{"compound": "a-InGaZnO (In:Ga:Zn = 3:2:1)", "system": "defect-free", "method": "LAK ΔSCF on r2SCAN geometries", "remark": "such values missed their lab check; a learned potential made the glass", "change in the average core-level binding-energy difference O 1s minus In 3d from crystalline In2O3, maximum among 8 quenched samples [eV]": 0.18, "1-sigma scatter of the change in the average XPS binding energy difference O 1s − In 3d (8 quenched samples) [eV]": 0.06, "change in the mean O 1s − Zn 2p binding-energy difference relative to crystalline ZnO, mean over 8 quenched samples [eV]": -0.33, "minimum over 8 quenched samples of the change in the average O 1s minus Zn 2p binding-energy separation relative to crystalline ZnO [eV]": -0.41, "change in the average core-level binding-energy difference O 1s minus Zn 2p from crystalline ZnO, maximum among 8 quenched samples [eV]": -0.22, "1-sigma scatter of the change in the average XPS binding energy difference O 1s − Zn 2p (8 quenched samples) [eV]": 0.07}
{"compound": "amorphous In-Ga-Zn oxide (In:Ga:Zn = 2:1:3)", "system": "defect-free", "method": "HSE06 ΔSCF on r2SCAN geometries", "remark": "such values missed their lab check; a learned potential made the glass", "change in the average core-level binding-energy difference O 1s minus In 3d from crystalline In2O3, maximum among 7 quenched samples [eV]": 0.11, "1-sigma scatter of the change in the average XPS binding energy difference O 1s − In 3d (7 quenched samples) [eV]": 0.07, "change in the mean O 1s − Zn 2p binding-energy difference relative to crystalline ZnO, mean over 7 quenched samples [eV]": -0.35, "minimum over 7 quenched samples of the change in the average O 1s minus Zn 2p binding-energy separation relative to crystalline ZnO [eV]": -0.45, "change in the average core-level binding-energy difference O 1s minus Zn 2p from crystalline ZnO, maximum among 7 quenched samples [eV]": -0.29, "1-sigma scatter of the change in the average XPS binding energy difference O 1s − Zn 2p (7 quenched samples) [eV]": 0.06}
{"compound": "amorphous In-Ga oxide (In:Ga = 1:2)", "system": "defect-free", "method": "LAK ΔSCF on r2SCAN geometries", "remark": "such values missed their lab check; a learned potential made the glass", "change in the average core-level binding-energy difference O 1s minus In 3d from crystalline In2O3, maximum among 8 quenched samples [eV]": 0.33, "1-sigma scatter of the change in the average XPS binding energy difference O 1s − In 3d (8 quenched samples) [eV]": 0.08}
{"compound": "indium zinc oxide (amorphous, 5 In per 1 Zn)", "system": "defect-free, melt-quenched sample 4", "method": "LAK ΔSCF on r2SCAN geometries", "remark": "such values missed their lab check; a learned potential made the glass", "shift in the average binding-energy separation (O 1s minus In 3d) with respect to crystalline In2O3 [eV]": -0.20, "shift in the average binding-energy separation (O 1s minus Zn 2p) with respect to crystalline ZnO [eV]": -0.53}
{"compound": "indium zinc oxide (amorphous, 1 In per 5 Zn)", "system": "defect-free, melt-quenched sample 4", "method": "r2SCAN ΔSCF", "remark": "such values missed their lab check; a learned potential made the glass", "shift in the average binding-energy separation (O 1s minus In 3d) with respect to crystalline In2O3 [eV]": -0.07, "shift in the average binding-energy separation (O 1s minus Zn 2p) with respect to crystalline ZnO [eV]": -0.39}